Simulation summary

r2SCAN run on BaCaBe4N4 (P4/nbm) finished: crystal density = 3.77 g/cc, energy relative to the most stable decomposition products = -3 meV/atom, crystal binding energy relative to isolated atoms = 5.06 eV/atom
r2SCAN run on Ru9Pt8Cu6Au4 (Cm) finished: crystal density = 15.66 g/cc, energy relative to the most stable decomposition products = 49 meV/atom, crystal binding energy relative to isolated atoms = 5.19 eV/atom, D(EF) = 0.49 per eV per atom
r2SCAN run on Zn2Be3Te5 (P21) finished: crystal density = 5.32 g/cc, energy relative to the most stable decomposition products = 14 meV/atom, crystal binding energy relative to isolated atoms = 3.06 eV/atom
r2SCAN run on K2ZnZrSe3S (Cm) finished: crystal density = 4.05 g/cc, energy relative to the most stable decomposition products = 28 meV/atom, crystal binding energy relative to isolated atoms = 3.84 eV/atom
r2SCAN+U run on Mn8AlSi15O40 (P1) finished: crystal density = 4.07 g/cc, energy relative to the most stable decomposition products = 84 meV/atom
r2SCAN+rVV10 run on Ge2Se3 (Cmc2_1) finished: crystal density = 4.97 g/cc, energy relative to the most stable decomposition products = 88 meV/atom, crystal binding energy relative to isolated atoms = 3.43 eV/atom
r2SCAN run on Co5Rh6Ge (P-3m1) finished: crystal density = 10.65 g/cc, energy relative to the most stable decomposition products = 148 meV/atom, crystal binding energy relative to isolated atoms = 5.00 eV/atom, D(EF) = 0.98 per eV per atom
r2SCAN run on Nb16Sn5C12 (P-6m2) finished: crystal density = 8.06 g/cc, energy relative to the most stable decomposition products = 38 meV/atom, crystal binding energy relative to isolated atoms = 6.93 eV/atom, D(EF) = 0.40 per eV per atom